Q: What does DFT-PBE give for Si4Ta3Zr [Pm]?
A: The average of the 7 shortest interatomic distances from the Ta site is 2.677 angstrom.

Task: estimate the DFT-PBE result for HfWTa2Si4 [Pm].
Answer: average of the 7 shortest interatomic distances from the Ta site 2.666 angstrom

Q: What does DFT-PBE give for HfTa3Si2Ge2 [Pm]?
A: The average of the 7 shortest interatomic distances from the Ta site is 2.699 angstrom.